Computed values

We ran r2SCAN+SOC on La2GaAl2Ge [No. 187] and found that its N(E) within ~0.2 eV of EF is 0.405 states/eV per atom.
We ran DFT (LDA) on Ir4Ni5 [No. 139] and found that its N(E) within ~0.4 eV of EF is 1.481 states/eV per atom.
We ran hybrid DFT (HSE06) on Au2In2SnBi [No. 8] and found that its volume is 25.5 Å³ per atom.
We ran r2SCAN+SOC on a neutral Al-on-Rh antisite (Al_{Rh}) in BaRhAl6 [No. 123] (32-atom cell, from the pure elements) (remark: doubtful) and found that its formation enthalpy is 2.16 eV.
When ε-ditungsten carbide is calculated with r2SCAN+SOC, the theoretical Eg is 0.00 eV. Experiment gives W2C (orthorhombic, Pbcn) a band gap of 0 eV (metallic, no gap).
We ran DFT (r2SCAN) on Cr2CO [No. 63] (remark: doubtful: the cells may be in different spin or electronic states, so their differences needn't come from the stated change) and found that its volume is 9.6 Å³ per atom.
We ran PET-OMat-S (machine-learned potential) on a Se dopant on a Te site (Se_{Te}) in La2BiTe [No. 166] (1 in 7) and found that its substitution energy is -0.55 eV.
When a neutral Mg-on-Ir antisite in MgIr2In [P4/mmm] (32-atom cell) is calculated with BEEF-vdW, the N(E) within ~0.4 eV of EF is 0.301 states/eV per atom.
When a Li dopant on an Au site (Li_{Au}) (site 2 of 2) in MgAu6Ag [No. 187] (1 in 18) is calculated with DFT (r2SCAN), the substitution energy is -0.94 eV.
When Zn substituting for Au (site 1 of 3) in AuSnSb [R3] (1 in 12) is calculated with DFT (r2SCAN), the cell parameter a is 6.865 Å, the cell length c is 16.79 Å, the doped-site bond distance d_avg, averaged over the 7 nearest neighbours is 2.872 Å and the change in cell volume per atom is -0.360 %.
We ran r2SCAN+SOC on the (110) surface of TlInF3 [C2/m] (12.5 Å film) and found that its theoretical Eg is 2.79 eV.
We ran HSE12 on copper aluminum diselenide(101) [No. 84] (4.2 Å film) and found that its ionization potential is 6.24 eV.
We ran DFT (r2SCAN) on Sr2Cu [Pnma] and found that its cell parameter a is 6.861 Å, its b lattice parameter is 4.335 Å, its cell length c is 15.60 Å, its mass per unit volume is 3.419 g cm⁻³, its nearest-neighbor distance averaged over all atoms is 2.912 Å and its minimum interatomic distance is 2.468 Å.
We ran optB88-vdW on an As dopant on a Zn site (As_{Zn}) (site 1 of 2) in Zn3Ta2O8 [No. 15] (1 in 6) and found that its net μ_spin per cell is 1 μ_B and its largest local magnetic moment (spin contribution) is 0.565 μ_B.
We ran hybrid DFT (HSE06) on the (10-10) surface of NaN3 [R-3m] (8.4 Å film) and found that its theoretical direct band gap is 2.865 eV.
We ran hybrid DFT (HSE06) on an In dopant on an Ag site (In_{Ag}) (next to 1 Ag and 11 Pt) in Pt13Ag3 [No. 38] (1 in 6) and found that its N(E) within ~0.4 eV of EF is 0.807 states/eV per atom.
When RbAlS2 [No. 40] is calculated with DFT (LDA) (remark: doubtful: it includes the strain energy of another functional's geometry), the E_form is -1.36 eV/atom.
We ran BEEF-vdW on RhPt2Zn3(101) [No. 123] (11.4 Å film) and found that its work function is 4.78 eV.
We ran DFT (LDA) on NbPtSi(010) [No. 62] (7.6 Å film) (remark: doubtful: it includes the strain energy of another functional's geometry) and found that its surface energy per unit area is 2.83 J m⁻².
When Fe2Co2Ni(11-20) [No. 160] (7.4 Å film) is calculated with AM05 (remark: doubtful: it includes the strain energy of another functional's geometry), the surface energy per unit area is 3.15 J m⁻².
When Co4ZnGa3(10-10) [No. 166] (5.8 Å film) is calculated with DFT-PBEsol, the nearest-neighbor distance averaged over all atoms is 2.382 Å, the height difference between the highest and lowest nuclei in the film is 4.806 Å and the minimum interatomic distance is 2.271 Å.
When strontium metavanadate [No. 12] is calculated with G0W0+BSE, the binding energy of the lowest zero-momentum exciton is 1.256 eV, the lowest bright exciton energy is 3.954 eV and the refractive index at 589 nm including excitonic effects is 2.217.
We ran DFT (r2SCAN) on Cd9SnSe8 [R3m] (far pair) and found that its cell parameter a is 12.95 Å, its cell length c is 21.97 Å and its shortest Sn–Sn distance is 7.458 Å.
When a neutral Al-on-Cr antisite (Al_{Cr}) in CrCuAl2 [No. 123] (32-atom cell) is calculated with WC, the N(E) within ~0.4 eV of EF is 0.554 states/eV per atom, the spin polarization ratio near the Fermi energy is -1.95 %, the net μ_spin per cell is 11.62 μ_B and the largest local magnetic moment (spin contribution) is 1.900 μ_B.